## m-ZrO2, Fe substitutional on Zr, charge -2, spin 2, about C1 symmetry, nucleus: Fe with 6 O at 2.09 to 2.34 Å, part of the defect and with the most spin
DD-PBE0 on HSE06 geometries results
net spin within the atom's Voronoi cell: 3.725 electrons